PBEsol+DMFT gives NiTeMoO6 [P21212, #18] (remark: not the ground state) a largest lasting magnetic moment of any d shell in the paramagnetic regime of 1.872 μB and a max. instantaneous d moment of 1.908 μB.
HSE06 predicts that In2CaSiO6 [Cc, #9] (-3.6% biaxial strain in the (001) plane, other dimensions held) has a computed minimum direct band gap of 4.102 eV.
PBEsol predicts that Li2SiO3 [Cmc21] (remark: without LO-TO splitting) has a highest optical phonon frequency at Γ of 1013 cm^-1.
r²SCAN+SOC predicts that Ta4Pt5Pd [P4/mmm] has a formation energy from the elements of -0.60 eV per atom.
PBE0 predicts that BaSn2Te3 [P-3m1] (+2.4% uniaxial strain along [0001]) has a computed bandgap energy of 1.39 eV.
vdW-DF predicts that GaYI2Cl2 [P-1, #2] (+2% biaxial strain in the (001) plane) (remark: doubtful) has an average electron effective mass of 1.33 m_e.
PET-MAD-S 1.6 (machine-learned potential) gives Zr3TaAl2C2 [P-3m1] an elastic constant C44 of 102.4 GPa, an isotropic Poisson ratio (VRH) of 0.203, a polycrystalline P-wave velocity of 6.298 km s⁻¹, a polycrystalline shear wave velocity of 3.846 km s⁻¹ and an elastic Debye temperature θD of 496.1 K.
HSE06+D3(BJ) predicts that WV2MoSe8 [Cm] (-2.4% biaxial strain in the (100) plane) has a computed bandgap energy of 0.00 eV.
SOGGA predicts that Ca2Hf7O16 [R-3] (remark: doubtful: it includes the strain energy of another functional's geometry) has a formation energy from the elements of -3.54 eV per atom.
vdW-DF-cx gives AlGa2N3 [F222, #22] (remark: doubtful: it includes the strain energy of another functional's geometry) a total energy with respect to the C2221-ordered phase of 2.005 meV/atom.
PBEsol gives BaSr3Pt4Te4 [C2/m] (remark: doubtful: it includes the strain energy of another functional's geometry) a formation energy from the elements of -1.03 eV per atom.
PBEsol gives Ni14CoPt [Amm2, #38] a magnetic moment of 0.67 μ_B/atom.